{"compound": "InGaZnO4 (amorphous, OH-terminated, rearranged) with Br substituted for OH at an areal density of 5.2 nm⁻²", "system": "reaction OH(surface) + 1/2 Br2(g) → Br(surface) + 1/2 O2(g) + 1/2 H2(g), in-plane supercell area: 1.16 nm2", "method": "RPBE//r2SCAN+rVV10", "remark": "not checked against measurements; a rebuilt layer, which a real surface needn't reach; one patch of a glass that a learned potential made", "mean energy of reaction for building up this coverage from zero [eV]": 1.36}